monoclinic Cu2O19Rb2Si8 (space group P21/m); r2SCAN shifted to the HSE06 gap; refractive index at 589 nm (along b) 1.48; refractive index at 589 nm (at 38° from a) 1.53; refractive index at 589 nm (at 33° from c) 1.53